Calculated properties

We ran ωB97X-D3(BJ) on the product complex of the gas-phase ligand exchange NbF5 + AlCl3 → NbClF4 + AlCl2F (singlet) and found that its entropy at 298 K and 1 bar relative to the separated reactants is -169.0 J/(mol K), its F-Al distance (additional bond between the two reactants) is 1.79 Å, its F-Al Mayer bond order (additional bond between the two reactants) is 0.64 and its total Hirshfeld charge on the first reactant's atoms is 0.01 e.
When the reactant complex of the gas-phase oxidative addition Rh(acac) + NH3 → RhH(acac)(NH2) (triplet; acac: acetylacetonate) is calculated with ωB97X-D3(BJ) (remark: a ground state's spin is unsure), the entropy at 298 K and 1 bar relative to the separated reactants is -135.2 J/(mol K).
We ran ωB97X-D3(BJ) on the product-side complex on the gas-phase ligand-exchange pathway from Ga(C₂H₅)₃ + Si₂H₆ to GaH(C₂H₅)₂ + CH₃CH₂SiH₂SiH₃ (singlet) and found that its entropy at 298 K and 1 bar relative to the separated reactants is -162.3 J/(mol K), its Ga-H distance (additional bond between the two reactants) is 2.04 Å, its Ga-H Mayer bond order (additional bond between the two reactants) is 0.15 and its total Hirshfeld charge on the first reactant's atoms is 0.02 e.
We ran ωB97X-D3(BJ) on an intermediate of the gas-phase reaction HN(CH3)2 + Si(OCH3)(OSiH3)3 → CH3OH + Si(OSiH3)3(N(CH3)2) (singlet, whose only reacting bonds are the old H-N and the new Si-N; second reactant: a molecular model of a methoxy group; surface modeled: silica) and found that its entropy at 298 K and 1 bar relative to the separated reactants is -227.9 J/(mol K) and its total Hirshfeld charge on the first reactant's atoms is 0.39 e.
We ran ωB97X-D3(BJ) on the reactant complex of the gas-phase oxidative addition Pt(acac)2 + HCl → PtH(acac)2Cl (singlet; acac: acetylacetonate) and found that its entropy at 298 K and 1 bar relative to the separated reactants is -104.7 J/(mol K) and its total Hirshfeld charge on the first reactant's atoms is 0.07 e.
We ran ωB97X-D3(BJ) on the product adduct of the vapor-phase abstraction step MoO₂Cl₂ + SiCl₃ → MoO₂Cl + SiCl₄ (doublet) and found that its entropy at 298 K and 1 bar relative to the separated reactants is -154.2 J/(mol K), its total Hirshfeld charge on the first reactant's atoms is -0.28 e and its net spin population on the first reactant's atoms is 0.97.
We ran ωB97X-D3(BJ) on the reactant complex of the gas-phase reaction HfCpCl3 + SiH3OH → Hf(OSiH3)Cl3 + CpH (singlet; second reactant: a molecular model of a lone silanol, in its smallest model; surface modeled: silica) and found that its entropy at 298 K and 1 bar relative to the separated reactants is -181.2 J/(mol K) and its total Hirshfeld charge on the first reactant's atoms is -0.12 e.
We ran ωB97X-D3(BJ) on the reactant complex of the gas-phase reaction Al(CH3CH(CH3)O)(CH3)2 + Si(O)(OSiH3)3 → Al(CH3C(CH3)O)(CH3)2 + Si(OH)(OSiH3)3 (doublet; second reactant: a molecular model of a non-bridging oxygen, which is an Si-O radical; surface modeled: silica) and found that its entropy at 298 K and 1 bar relative to the separated reactants is -232.4 J/(mol K), its Al-O distance (additional bond between the two reactants) is 1.72 Å, its Al-O Mayer bond order (additional bond between the two reactants) is 1.01, its total Hirshfeld charge on the first reactant's atoms is 0.35 e and its net spin population on the first reactant's atoms is 0.98.